Zn2Ni6C in Fm-3m, (111) face, thickness t = 8.3 Å by HSE => calculated bandgap energy 0.00 eV